First-principles data

| formula | symmetry | system | method | result |
|---|---|---|---|---|
| CsUAuTe3(110) surface | #63 | 12.5 Å thick layer | GGA-PBEsol | CBM depth below vacuum 4.05 eV |
| MgLa12Al3 | #123 | neutral La vacancy (V_La) (site 4 of 5), 32 atoms per supercell | HSE06 | D(E) averaged from about 0.4 eV below to about 0.4 eV above E_F 1.009 states/eV per atom |